Computed values

Calculations on a free-standing (110) film of 4 cation layers cut from tetragonal (P42/nmc) HfO2 (indexed on a 3.6 × 3.6 × 5.2 Å cell, with 2 H2O taken up on each face per 26 Å² cell) with LDA on r2SCAN+rVV10 geometries (remark: not checked against measurements; sensitive to the arrangement of H) yield a magnitude of the vacuum potential step across the slab of 0.00 eV. Calculations on an m-ZrO₂ (110) slab in vacuum (P21/c, 8 cation layers) (H₂O adsorbed on both faces, 5 per 39 Å² on each) with LDA on r2SCAN+rVV10 geometries (remark: not checked against measurements; some molecules are loosely bound and turn easily; sensitive to the arrangement of H) yield a magnitude of the vacuum potential step across the slab of 0.00 eV.